First-principles data

We ran r²SCAN on Ta₂Pd₅Pt₅ (C2/m) and found that its DOS at the Fermi level is 0.45 per eV per atom.
When Rb₂SnO₂ (P2₁2₁2₁) is calculated with r²SCAN, the theoretical VBM–CBM gap is 2.54 eV.
When Cs₂LiSrBr₅ (Cmc2₁) is calculated with r²SCAN+rVV10 shifted to the HSE06 gap, the long-wavelength index of refraction is 1.69, the ε_inf is 2.85, the real refractive index (589 nm) is 1.71, the double refraction at long wavelengths is 0.016, the birefringence value (Δn) at λ = 589 nm is 0.017 and the ν_d is 38.
We ran r²SCAN+rVV10 on CsAg2LaBr6 (C2/m) and found that its energy above the convex hull is 97 meV per atom, its cohesive energy (E_coh) is 3.45 eV atom⁻¹ and its density is 4.35 g cm⁻³.